Crystal & Symmetry & Theory & Remark & Calculated electronic band gap [eV] \\
\hline
Rb$_{2}$SiH$_{2}$F$_{4}$ & C2/m, No. 12 & DFT-r2SCAN & - & 7.02 \\
BaCu$_{2}$(TeO$_{3}$)$_{2}$Cl$_{2}$ & P2$_{1}$, No. 4 & DFT-HSE06 & - & 3.38 \\
Ta$_{2}$Ir$_{2}$AlSb & I$\bar{4}$2d, No. 122 & DFT-HSE06 & - & 1.24 \\
NaLi2SbBr6 & R3 & DFT-HSE06 & - & 3.75 \\
K2S & Fm-3m & GW (G0W0 from r²SCAN) & - & 4.37 \\
Cs$_{6}$AtBr$_{5}$ & C2/m, No. 12 & r²SCAN+rVV10 & - & 4.23 \\
Ag2Cr3TaS8 & Pmna & DFT-HSE06 & - & 0.94 \\
CsScGe$_{2}$Br$_{8}$ & P$\bar{3}$, No. 147 & DFT-HSE06 & - & 3.45 \\
HgIn4Br4 & C2/m & DFT-HSE06 & - & 1.58 \\
KRuO$_{4}$ & I4$_{1}$/a, No. 88 & DFT-HSE06 & - & 1.59 \\
LiNiIrF$_{6}$ & P4$_{2}$nm, No. 102 & DFT-HSE06 & - & 4.28 \\
VZn & P4/mmm, No. 123 & DFT-r2SCAN & - & 0.00 \\
CaYAuS$_{3}$ & Cmcm, No. 63 & DFT-HSE06 & - & 2.44 \\
InW$_{3}$Te$_{3}$ & P6$_{3}$/m, No. 176 & r²SCAN+rVV10 & - & 0.00 \\
MgZr$_{4}$Zn & P4/mmm, No. 123 & DFT-r2SCAN & - & 0.00 \\
La$_{2}$BiCuSe$_{5}$ & Cmc2$_{1}$, No. 36 & DFT-HSE06 & - & 1.16 \\
CsLiUBr$_{6}$ & P$\bar{3}$1c, No. 163 & r²SCAN+U & - & 1.78 \\
Ba5O4 & I4/m & DFT-HSE06 & - & 0.00 \\
ErSI & Pmmn, No. 59 & DFT-HSE06 & 4f levels left out & 3.46 \\
TlPbBiS$_{3}$ & P2$_{1}$/m, No. 11 & DFT-HSE06 & - & 1.00 \\
Ag3GeBr2F6 & C2/m & DFT-r2SCAN & - & 0.00 \\
Ni(AsF6)2 & P-1 & DFT-HSE06 & - & 6.29 \\
Pb$_{2}$CuPaS$_{5}$ & Cmc2$_{1}$, No. 36 & DFT-r2SCAN & - & 0.89 \\
Rb$_{2}$NaZnCl$_{5}$ & Cmc2$_{1}$, No. 36 & r²SCAN+rVV10 & - & 3.77 \\